{"compound": "Ti,C-codoped wurtzite Al0.67Sc0.33N with 8.33% of the cation sites occupied by Ti and 8.33% of the anion sites by C", "system": "stress-free, one quasi-random Al28Sc16Ti4C4N44 cell", "method": "r2SCAN+rVV10", "piezoelectrically stiffened longitudinal sound velocity along the c axis [km/s]": 8.44}
{"compound": "vacancy-compensated Zn-doped wurtzite AlN (Zn on 18.8% of cation sites, vacancies on 6.25% of N sites)", "system": "stress-free, one quasi-random Al39Zn9N45 cell", "method": "hybrid DFT (HSE06)", "piezoelectrically stiffened longitudinal sound velocity along the c axis [km/s]": 9.49}
{"compound": "hexagonal wurtzite ZnO", "system": "(0001) film at 0% biaxial strain", "method": "DFT (LDA)", "remark": "not checked against measurements", "piezoelectrically stiffened longitudinal sound velocity along the c axis [km/s]": 6.58}
{"compound": "wurtzite Al0.67Sc0.33N with Si on 12.5% of the cation sites and compensating vacancies on 4.17% of the cation sites", "system": "stress-free, one quasi-random Al24Sc16Si6N48 cell", "method": "DFT (r2SCAN)", "piezoelectrically stiffened longitudinal sound velocity along the c axis [km/s]": 8.89}